Calculations on a C atom (in C9H17N2Zr; bonded to 3 H and N; one of 4 alike) of reacted ZrCp(NMe2)3 (split into C9H17N2Zr (on O) and C2H6N (on Si)) on dried amorphous SiO2, with strained, exposed Si and 1.4 free OH per nm² (coverage 0.69 per nm²) with HSE06 ΔSCF on r2SCAN+rVV10 geometries (remark: its lab check passed, but had no case like this; one small patch, and a learned potential made the glass; the surface is metastable, as it has a lower form; other products may be lower) yield a binding energy Eb of the carbon 1s level with respect to the vacuum level of the surface without adsorbates (calibrated to one measured line) of 290.80 eV.